First-principles data

crystal & symmetry & case & functional & result & experiment \\
\hline
magnesium nickel manganese oxide (MgNiMn3O8) & Cm & - & DFT-PBE & density 4.68 g/cm³; energy above competing phases 18 meV/atom; cohesive energy 5.02 eV/atom & - \\
CsAlF3 & I4mm & - & DFT (r2SCAN) & density 3.62 g/cm³; cohesive energy 4.43 eV/atom & - \\
iron cobalt silicide (Fe2CoSi) & R-3m & - & DFT (r2SCAN) & density 7.62 g/cm³; cohesive energy 4.99 eV/atom; states at Fermi level 0.70 per eV per atom & - \\
thallium zirconium sulfide (TlZrS2) & P6_3/mmc & no spin & DFT (r2SCAN) & density 5.72 g/cm³; cohesive energy 4.77 eV/atom; states at Fermi level 0.51 per eV per atom & - \\
potassium iron selenide (KFe4Se4) & Amm2 & - & r²SCAN+rVV10 & density 4.58 g/cm³; energy above competing phases 11 meV/atom; cohesive energy 4.07 eV/atom & - \\
lanthanum copper ruthenium oxide (La2CuRuO6) & P2_1/c & - & DFT (r2SCAN) & density 7.20 g/cm³; cohesive energy 5.91 eV/atom; states at Fermi level 0.112 per eV per atom & - \\
MgSiN2 & P41212 & - & DFT (r2SCAN) & density 3.08 g/cm³; energy above competing phases 26 meV/atom; cohesive energy 5.33 eV/atom & MgSiN2 (Pna21): density 3.12 g/cm³ (X-ray density, X-ray powder diffraction) \\
Cs3FeCl5 & Cmcm & - & r²SCAN+U+rVV10 & density 3.80 g/cm³; energy above competing phases 50 meV/atom & - \\
Fe5V3O12 & R3 & - & r²SCAN+U & density 5.10 g/cm³; energy above competing phases 16 meV/atom & - \\
ZnFe(CO3)2 & R-3 & - & r²SCAN+U & density 4.19 g/cm³; energy above competing phases 0 meV/atom & - \\
thallium aluminum telluride (TlAlTe2) & C2/m & - & r²SCAN+rVV10 & density 6.08 g/cm³; energy above competing phases 70 meV/atom; cohesive energy 3.26 eV/atom & - \\
L10 MnNi & - & - & DFT-PBE & density 8.07 g/cm³; energy above competing phases -45 meV/atom; cohesive energy 4.48 eV/atom; states at Fermi level 0.21 per eV per atom & - \\
lead nickel fluoride (Pb2NiF6) & I4/mmm & - & DFT (r2SCAN) & density 8.02 g/cm³; energy above competing phases 8 meV/atom; cohesive energy 4.19 eV/atom & - \\
LiBa4AsSe3 & P3m1 & - & DFT (r2SCAN) & density 4.77 g/cm³; energy above competing phases 18 meV/atom; cohesive energy 4.21 eV/atom & - \\
barium platinum aluminum silicide (BaPtAl4Si2) & P4/mmm & - & DFT-PBE & density 5.29 g/cm³; cohesive energy 4.36 eV/atom; states at Fermi level 0.26 per eV per atom & - \\
SrGeB2O6 & P4cc & no spin & DFT (r2SCAN) & density 4.28 g/cm³; cohesive energy 6.00 eV/atom & - \\
YVO4 & P4/nbm & no spin & DFT-PBE & density 4.72 g/cm³; cohesive energy 6.62 eV/atom & YVO4 (I41/amd): density 4.22 g/cm³ (298 K) \\
bismuth gold selenide (BiAuSe2) & R-3m & - & r²SCAN+rVV10 & density 7.40 g/cm³; cohesive energy 3.09 eV/atom & - \\
uranium vanadium nitride (UVN2) & Pnma & - & DFT (r2SCAN) & density 11.42 g/cm³; energy above competing phases -30 meV/atom; cohesive energy 6.41 eV/atom; states at Fermi level 0.64 per eV per atom & - \\
scandium iron cobalt carbide (Sc2FeCoC2) & P4_2/mcm & - & DFT (r2SCAN) & density 4.77 g/cm³; energy above competing phases 102 meV/atom; cohesive energy 5.82 eV/atom; states at Fermi level 0.08 per eV per atom & - \\
CuAlP2Se6 & P-31c & - & r²SCAN+rVV10 & density 4.67 g/cm³; cohesive energy 3.48 eV/atom & - \\
ZnFe3O2(PO4)2 & C2 & - & r²SCAN+U & density 4.23 g/cm³; energy above competing phases 18 meV/atom & - \\
titanium vanadium fluoride (Ti2VF9) & P2/m & - & r²SCAN+U & density 2.68 g/cm³; energy above competing phases 14 meV/atom & - \\
MnV(BO3)2 & P-1 & - & r²SCAN+rVV10 & density 4.16 g/cm³; energy above competing phases 9 meV/atom; cohesive energy 6.34 eV/atom & - \\